First-principles data

rVV10 run on C3H5N3O8 in Cmc21, at 2 GPa (remark: doubtful: two programs disagree under rVV10) finished: electron effective mass = 6.42 m₀
PBEsol+U run on Ba2TiSnO6 in P4/mmm, #123, +5.4% shear strain between [001] and [110] finished: electron effective mass = 0.40 m₀
SCAN+rVV10 run on GaAlSe2 in P-6m2, #187 finished: electron effective mass = 0.56 m₀
SCAN run on MnTiBr6 in R-3, #148 (remark: doubtful) finished: electron effective mass = 1.37 m₀